{"compound": "Hf2ZrTaSi8", "space_group": "C222", "method": "WC", "remark": "doubtful: it includes the strain energy of another functional's geometry", "energy of mixing from HfZrSi4 and HfTaSi4 in the F222 structure [meV/atom]": -2.682}